Simulation summary

| formula | case | method | remark | result |
|---|---|---|---|---|
| amorphous InGaZnO4 of low density (5.53 g/cm³) | O atom (bonded to 2 In, 1 Ga and 1 Zn at 1.84 to 2.25 Å), defect-free, quenched sample 2 | LAK on r²SCAN geometries | such values missed their lab check; a learned potential made the glass | ¹⁷O QCC (C_Q) -1.76 MHz |
| amorphous phase of In-Ga-Zn-O with 1:1:2 cation stoichiometry | Ga atom (bonded to 4 O at 1.81 to 1.85 Å), pristine, quenched model 4 | HSE06 on r²SCAN geometries | such values missed their lab check; a learned potential made the glass | quadrupole interaction constant C_Q of the ⁷¹Ga nucleus -14.4 MHz |